{"formula": "Nb4N5 on Ge(111)", "xc": "r2SCAN with HSE06 band edges", "remark": "this method failed its lab check", "electron barrier [eV]": 0.59, "hole barrier [eV]": 0.07}
{"formula": "Si→B substitution at the IrSi(001)/Si(111) junction interface", "case": "1.3×10¹⁴ per cm²", "xc": "r2SCAN", "remark": "another sort of site lies lower; the contact is strongly strained; an idealized interface; this method failed its lab check", "segregation energy (from the interior of Si) [eV]": -0.51, "segregation energy (from the interior of IrSi) [eV]": -1.51, "partition energy (inside IrSi less inside Si) [eV]": 1.00}
{"formula": "AlGaN2 (0001) with a Rh2P overlayer", "xc": "r2SCAN with HSE06 band edges", "remark": "this method failed its lab check", "electron barrier [eV]": 1.85, "hole barrier [eV]": 2.33}
{"formula": "ZnCdSe (Zn fraction 0.4375)–Hg0.5Zn0.5S0.5Se0.5 heterointerface (substrate: InP(001))", "xc": "HSE06+SOC", "electron barrier from the first layer into the second [eV]": -0.506, "hole barrier from the first layer into the second [eV]": -0.098, "calculated first layer's gap [eV]": 1.684, "calculated second layer's gap [eV]": 1.080}
{"formula": "monolayer BiOI on Tl(0001)", "xc": "r2SCAN+rVV10", "unrelaxed work of separation [J/m²]": 0.359, "spacing [Å]": 3.361, "work function of the contact [eV]": 3.591, "change of vacuum level on adding the sheet [eV]": 0.605}
{"formula": "Si (111) with a TaSi2 overlayer, with interfacial Ti", "xc": "r2SCAN", "interface energy [J/m²]": 1.27}
{"formula": "amorphous Ho0.7Si0.3O1.65 on GaN", "xc": "r2SCAN with hybrid band edges", "remark": "a learned potential made the glass; 4f levels left out", "hole barrier [eV]": 1.076}
{"formula": "Re(0001) on Zr-ended Zr2SnC(0001) (211 MAX structure)", "xc": "r2SCAN+rVV10", "work of separation [J/m²]": 4.65, "work of adhesion (at most twice the metal's surface energy) [J/m²]": 4.65, "contact angle [degrees]": 63, "spacing [Å]": 2.48}